First-principles data

Q: What does r²SCAN+U+rVV10 give for KPbMnCl$_{6}$ (C2/c, no. 15)?
A: The magnetization M is 0.44 μ_B/atom.

Task: estimate the r²SCAN+rVV10 result for the 151Eu Mössbauer spectrum of Eu$_{5}$Cd$_{2}$Sb$_{5}$F (Cmcm, no. 63).
Answer: average isomer shift relative to EuF$_{3}$ -10.9 mm/s

Q: What does r2SCAN give for La$_{2}$AgAu$_{3}$Si$_{4}$ (P$\bar{4}$m2, no. 115)?
A: The second-order elastic constant C$_{11}$ is 160 GPa, the second-order elastic constant C$_{12}$ is 78.4 GPa, the second-order elastic constant C$_{13}$ is 91.0 GPa, the second-order elastic constant C$_{33}$ is 159 GPa, the second-order elastic constant C$_{44}$ is 53.5 GPa and the second-order elastic constant C$_{66}$ is 47.6 GPa.

Task: estimate the r²SCAN+rVV10 result for Sc$_{4}$BBr$_{6}$ (Pbam, no. 55).
Answer: V/N 26.3 Å³/atom

Task: estimate the HSE06 result for K2PtCl6-type RuRb2Cl6.
Answer: theoretical VBM–CBM gap 1.69 eV

Task: estimate the r²SCAN+U result for ThPuBr6 (R-3).
Answer: site-resolved magnetic moment (Th) 0.07 μB and site-resolved magnetic moment (Pu) 5.54 μB

Q: What does r2SCAN give for BaNiGe$_{3}$ (I4mm, no. 107)?
A: The avg. Im ε$_{inter}$ for λ from 800 to 2500 nm is 28.

Task: estimate the r²SCAN+U result for KMnF4 (P21/c).
Answer: 3p-projected electron count per K site in the occupied bands 6.0, DOS-weighted average of E − E$_{VBM}$ over occupied K 3p states -11.19 eV, 3d-projected electron count per Mn site in the occupied bands 4.8, DOS-weighted average of E − E$_{VBM}$ over occupied Mn 3d states -3.61 eV, 2p-projected electron count per F site in the occupied bands 5.7 and DOS-weighted average of E − E$_{VBM}$ over occupied F 2p states -3.64 eV